Calculated properties

We ran r2SCAN+rVV10 on the (11-26) surface of Ag3F4 (space group R-3m) and found that its WF is 6.41 eV.

When a neutral O-site vacancy in monoclinic Ba2ThZrO6 (space group P21/c, No. 14) (O-rich) is calculated with r²SCAN, the formation energy is 6.95 eV.

When orthorhombic Mo5InB5 (space group Cmmm, No. 65) is calculated with r²SCAN, the formation energy is -0.45 eV per atom.

We ran r²SCAN on rhombohedral Sr15GeO16 (space group R3m, No. 160) and found that its volume per atom is 17.1 A^3/atom.

We ran HSE on skutterudite IrSb3 and found that its calculated band-gap energy is 0.73 eV.

When orthorhombic CoAsP (space group Pbca, No. 61) is calculated with HSE, the calculated band-gap energy is 1.20 eV.

We ran r²SCAN on the (32-51) surface plane of rhombohedral KBa3CaB3N6 (space group R-3m, No. 166) (remark: may be polar) and found that its surface energy per unit area is 0.96 J/m2.

We ran r2SCAN+U on the (01-12) surface plane of rhombohedral FeMo(BO3)2 (space group R-3, No. 148) (on: cation) and found that its CO adsorption energy (ΔE_ads) at a cationic metal or metalloid center is -0.40 eV, its H2O adsorption energy (ΔE_ads) at a cationic metal or metalloid center is -0.83 eV and its ΔΔE_ads(CO − H2O) at a metal/metalloid ion site is 0.42 eV.

We ran r2SCAN+rVV10 on V7S13 (space group P-1) and found that its volumetric mass density is 3.54 g/cc, its signed distance to the hull of all other phases (positive above) is 37 meV/atom and its E_coh per atom is 4.80 eV per atom.

We ran r²SCAN on YAu3Zn2 (space group Pmmn) and found that its B0 is 113 GPa.

We ran HSE on orthorhombic MnSnO4 (space group Cmmm, No. 65) and found that its net magnetization is 0.00 μB/atom.

When triclinic PdInTe4 (space group P-1, No. 2) is calculated with r2SCAN+rVV10, the net magnetization is 0.00 μB/atom.

We ran r2SCAN+rVV10 on orthorhombic LiAg2SbS4 (space group Pmn21, No. 31) and found that its formation energy is -0.43 eV per atom.

When monoclinic Ac3SbAsN (space group P21/c, No. 14) is calculated with HSE, the calculated minimum vertical gap between the valence and conduction bands is 0.76 eV.

In the lab, CdTe (phase not stated) shows a band gap of 1.44 eV (298 K, one of two polymorphs). When CdTe (space group Pm-3n) is calculated with HSE, the calculated band-gap energy is 1.53 eV.

When trigonal Mg2RuBr6 (space group P-31m, No. 162) is calculated with r²SCAN, the volumetric mass density is 4.31 g/cc, the signed distance to the hull of all other phases (positive above) is 43 meV/atom and the E_coh per atom is 3.20 eV per atom.